DFT (r2SCAN) run on amorphous InGaZnO4 of low density (5.24 g/cm³), Zn atom (bonded to 4 O; 3.34 Å from the defect) at an O vacancy holding one H (charge +1; as H on metal; the missing O was bonded to 1 In, 2 Ga and 1 Zn; nearest metals Ga at 2.0 Å, Ga at 2.0 Å, Zn at 2.1 Å, In at 2.4 Å and Zn at 3.7 Å) (remark: such values missed their lab check; a learned potential made the glass; the structure isn't a minimum in HSE06) finished: ⁶⁷Zn NQCC (C_Q) = -23.6 MHz, electric field gradient asymmetry parameter = 0.17